| formula | system | method | alloy formation energy referenced to the corresponding BiSbSeTe2 and BiSbSTe2 sheets [meV/atom] |
|---|---|---|---|
| ordered BiSbSe0.5S0.5Te2 | two-dimensional crystal | PW91 | -1.822 |